a-SiO2 slab with 4.1 surface OH per nm², MoO2Cl2 adsorbed on a full inhibitor layer of butanoic acid (bound by nPrCOOH + OH* → C4H7O2* + H2O; 3.4 per nm²), less one molecule per cell,, supercell area of 1.45 nm²; r2SCAN+rVV10 (remark: one patch of a glass that a learned potential made; the slab has a lower form); shortest distance from the molecule's O to the surface's H 1.92 Å; shortest molybdenum–oxygen distance, from the molecule to an inhibitor 2.27 Å; vertical distance of the precursor's Mo above the undisturbed layer's highest heavy atom -1.7 Å; net charge of the adsorbed molecule by Bader charge analysis -0.05 e
a-Si3N4 with 4.3 NH2/nm² and 4.3 NH/nm², Mo(CO)6 adsorbed on a full inhibitor layer of 1,2,4-triazole (bound by triazole + NH2* → C2H2N3* + NH3; 3.4 per nm²), less one molecule per cell,, supercell area of 1.16 nm²; r2SCAN+rVV10 (remark: one patch of a glass that a learned potential made; the slab has a lower form); shortest distance from the molecule's O to the surface's H 2.37 Å; vertical distance of the precursor's Mo above the undisturbed layer's highest heavy atom 1.2 Å; net charge of the adsorbed molecule by Bader charge analysis -0.03 e